uncovered (111) face of copper, Br atom (bonded to 3 Cu of the surface) of reacted HBr (split into Br (on Cu) and H (on Cu)), adsorbed at an areal density of 1.14/nm² / r2SCAN+rVV10 (remark: other products may be lower) / closest Br–Cu contact distance to the surface: 2.49 Å / length of the longest bond from bromine to surface copper: 2.51 Å / vertical offset Δz from the highest non-H atom of the pre-adsorption surface: 2.0 Å